Calculations on BaMn(SO4)2 in #12 with r2SCAN+U yield a formation enthalpy of -2.18 eV/atom. Calculations on YSc2B6 in #191 with r²SCAN (remark: metallic, and in good metals electrons carry most of the heat) yield a bulk/shear modulus ratio of 1.01, a compressional wave velocity of 10.1 km s⁻¹, a transverse acoustic velocity of 6.60 km s⁻¹, an average speed of sound of 7.23 km s⁻¹, a Debye temperature (ΘD) of 974 K and a minimum lattice thermal conductivity κ_min of 2.7 W m-1 K-1. Calculations on Ca5Ge2Si in #140 with r²SCAN yield a Ge 4s electron count per atom (filled states) of 1.6, a DOS-weighted average of E − EF over occupied Ge 4s states of -7.74 eV, a Ge 4p electron count per atom (filled states) of 4.1, a DOS-weighted average of E − EF over occupied Ge 4p states of -1.45 eV, a Si 3p electron count per atom (filled states) of 4.3 and a DOS-weighted average of E − EF over occupied Si 3p states of -1.13 eV. Calculations on ScInSnI6 in #149 with r2SCAN+rVV10 yield a minimum Sc–I interatomic distance of 2.90 Å, a minimum Sn–I interatomic distance of 3.14 Å and a minimum In–I interatomic distance of 3.38 Å. With r2SCAN+rVV10, we obtain for MgBi2 in #129 a resistivity–mean free path product along the worst axis of 190 ×10⁻¹⁶ Ω m². With r²SCAN, we obtain for BaPtGa2 in #63 a hyperbolic window width of 0.00 eV and an avg. Im ε_inter for λ from 800 to 2500 nm of 29. With r²SCAN, we obtain for Ta4Mn3Ru in #47 an interband part of Im ε(ω) at a photon energy of 0.5 eV of 29, an interband part of Im ε(ω) at a photon energy of 0.75 eV of 21, an interband part of Im ε(ω) at a photon energy of 1 eV of 17, an interband part of Im ε(ω) at a photon energy of 1.25 eV of 18, an interband part of Im ε(ω) at a photon energy of 1.5 eV of 21 and an interband part of Im ε(ω) at a photon energy of 2 eV of 31. With r²SCAN, we obtain for La2Pd3Al4Si in #115 an avg. Bader charge (La) of 1.53 e, an avg. Bader charge (Pd) of -2.36 e, an avg. Bader charge (Al) of 1.40 e and an avg. Bader charge (Si) of -1.58 e. Calculations on La2RhAgZn in P21/m with r²SCAN yield an avg. Bader charge (La) of 1.31 e, an avg. Bader charge (Rh) of -1.35 e, an avg. Bader charge (Ag) of -1.10 e and an avg. Bader charge (Zn) of -0.17 e. Calculations on Ti6Ir5Zn in C2/m with r²SCAN yield a free-carrier plasma energy without interband screening of 2.56 eV, a smallest eigenvalue of the unscreened plasma frequency tensor of 1.97 eV, a lowest-energy plasmon of 14.01 eV, a solar absorptance of an opaque sample of 43 %, a luminous transmittance of a 10 nm thick film of 18 % and a hyperbolic window width of 0.00 eV. Calculations on C7H12ClNO6 in #2 with HSE06 yield a calculated VBM–CBM gap of 4.02 eV. With r2SCAN+rVV10, we obtain for Eu2SnS4 in #55 a reflectance (λ = 450 nm) of 24 %, a reflectance (λ = 550 nm) of 23 %, a reflectance (λ = 633 nm) of 21 % and a reflectance (λ = 650 nm) of 20 %.